Calculations on the sublimation Hf2(C6H15NSi)2(NMe2)4(s) → Hf2(C6H15NSi)2(NMe2)4(g) (C6H15NSi has SMILES CC(C)(C)[Si](C)(C)[N-2]) (molecular solid crystallizing in P21/c, primitive cell containing 2 formula units) with rev-vdW-DF2 (remark: this method missed its lab check on differences between like compounds; this functional's sublimation energies depend on the pseudopotentials) yield a sublimation enthalpy at 298 K of 151.8 kJ/mol.